Computed values

tetragonal cesium niobium oxide Cs₃NbO₈ (I4̄2m, No. 121) was studied in HSE06, where its mean electron mass equals 1.56 m_e.
Within mBJ, monoclinic AgAuGeO₂ (C2/c, No. 15) (lattice fixed to that of AgAuSnO₂) is found to have a mean electron mass of 1.62 m_e.
rhombohedral BeCd₃Te₃S (R3m, No. 160) was studied in HSE06, where its mean electron mass equals 0.15 m_e.
tetragonal lithium beryllium tin selenide Li₂BeSnSe₄ (I4̄, No. 82) (under an applied pressure of 0.5 GPa) was studied in PBEsol, where its mean electron mass equals 0.29 m_e.
monoclinic C₈H₂Cl₄O₄ (C2/m, No. 12) (under an applied pressure of 3 GPa) was studied in r2SCAN+D3(BJ) (remark: doubtful), where its mean electron mass equals 2.10 m_e.
monoclinic C₄O₂Se₄ (P2₁/c, No. 14) was studied in r2SCAN+D3(BJ), where its mean electron mass equals 2.28 m_e.
Within r2SCAN+rVV10, monoclinic ordered MoTe₁.₇₅Se₀.₂₅ (Cm, No. 8) (remark: doubtful) is found to have a mean electron mass of 0.65 m_e.
Within r²SCAN, rhombohedral H₄MnP₃NS₆ (R3, No. 146) (remark: doubtful) is found to have a mean electron mass of 1.36 m_e.